Computed values

Formula  Symmetry  Functional  Result
CaNiGe₂  Immm, orthorhombic  r2SCAN  mean atomic volume 17.9 Å3/atom
Ba4YCuW2O12  P4/mmm  r2SCAN  W 5d orbital occupancy per atom 3.0; mean energy of the filled tungsten 5d states measured from the valence band edge -6.66 eV; O 2p orbital occupancy per atom 5.0; mean energy of the filled oxygen 2p states measured from the valence band edge -4.71 eV